First-principles data

Compound  Space group  Case  Theory  Remark  Result
Gd3RuO7  Cmcm, no. 63  -1.5% (010) biaxial strain  PET-OMat-S (machine-learned potential)  -  strain energy 6.074 meV/atom; mean in-plane stress (negative in compression) -4.921 GPa
TiSe2  P63mc  at 2 GPa  HSE06+D3(BJ)  doubtful: the average over energy may be far from the value at the Fermi level itself, and can even change the other way  DOS near E_F (about ±0.2 eV) 0.151 states/eV per atom
W3MoSe6Te2  Pmm2  +2.25% shear strain between [010] and [001]  r2SCAN+rVV10  -  m_h* (harmonic average over directions) 0.599 m_0
FeCo7  Cmmm, no. 65  -  DFT-r2SCAN  -  DOS near E_F (about ±0.2 eV) 0.599 states/eV per atom; spin polarisation of the electronic states near the Fermi level -57.34 %; largest local magnetic moment (spin contribution) 2.898 Bohr magnetons; relative total energy (Fm-3m phase taken as zero) 2.25 meV/atom
Co2Au5Si  Pbam, no. 55  -  DFT-r2SCAN  -  magnetic moment per atom 0.37 μB/atom
BaMgAgGa  R3m, no. 160  -  DFT (LDA)  doubtful: it includes the strain energy of another functional's geometry  formation enthalpy -0.25 eV per atom
RuNi3Rh3Al  R3m, no. 160  -  DFT-r2SCAN  -  DOS near E_F (about ±0.2 eV) 1.246 states/eV per atom
PtIr3Ge2  P-6m2, no. 187  -  PET-OMat-S (machine-learned potential)  -  lowest ω_opt(Γ) (< 0 if imaginary) -68.07 cm-1
Ba3Cd4Ge2  C2/m, no. 12  -  DFT-r2SCAN  -  ρ 5.888 g cm⁻³; nearest-neighbor distance averaged over all atoms 3.028 Å; unit-cell edge length a 12.59 Å; cell parameter along the b axis 4.805 Å; unit cell dimension c 9.686 Å; lattice parameter β (conventional cell) 104.2 degrees
Fe2IrRh3Pt3  Cm, no. 8  -  DFT-PBEsol  not the ground state  unit-cell edge length a 8.440 Å; cell parameter along the b axis 3.821 Å; unit cell dimension c 8.035 Å; ρ 16.14 g cm⁻³; nearest-neighbor distance averaged over all atoms 2.638 Å; lattice parameter β (conventional cell) 108.0 degrees
ZrMg2Ga  I4/mmm  -  DFT-HSE06  without LO-TO splitting  ω_max(Γ) 308 cm-1
PtAg2CuIn2  P3m1, no. 156  -  SevenNet-0 (machine-learned potential)  -  lowest ω_opt(Γ) (< 0 if imaginary) 31.20 cm-1
D022 VAl3  -  +3.6% [100]/[001] shear strain  PET-OMAD-S (machine-learned potential)  -  strain energy 5.227 meV/atom; τ_shear 3.319 GPa
ordered Cd0.4Hg0.6S0.4Se0.6  Cm, no. 8  -3.6% (100) biaxial strain  N12  -  strain energy 17.30 meV/atom; mean in-plane stress (negative in compression) -2.660 GPa
CoAg6  R-3m, no. 166  -  vdW-DF-C09  -  magnetic moment per atom 0.23 μB/atom
Cs2CuIrCl6  Fm-3m, no. 225  -  DFT-r2SCAN  -  unit-cell edge length a 9.940 Å; ρ 4.966 g cm⁻³; nearest-neighbor distance averaged over all atoms 2.646 Å